Computed values

CsB₃S₅ (#1) by HISS+SOC -> calculated direct gap E_g,dir 4.000 eV
ThOsH₆ (#166), at 6 GPa by HSE06 -> calculated direct gap E_g,dir 3.713 eV
Cu₂ZnSiS₂Te₂ (#5), +1.5% biaxial strain in the (001) plane by SCAN+rVV10 -> calculated direct gap E_g,dir 1.009 eV
Cu2CaGeSe4 (I-42m) by LDA -> calculated direct gap E_g,dir 0.563 eV
In3Al2P3Sb2 (R3m), +2.25% shear strain between [11-20] and [0001] by HSE12+SOC -> calculated direct gap E_g,dir 0.214 eV, strain energy E_s 1.290 meV/atom, σ_shear 0.683 GPa
YHTeSe (#6) by M08-SO -> calculated direct gap E_g,dir 4.107 eV
K₃GeSe₃ (#12), -3.6% biaxial strain in the (010) plane, other dimensions held by r2SCAN0 -> calculated direct gap E_g,dir 3.860 eV
Al₂BP₃ (#44), +0.75% biaxial strain in the (001) plane by HSE06 -> calculated direct gap E_g,dir 1.923 eV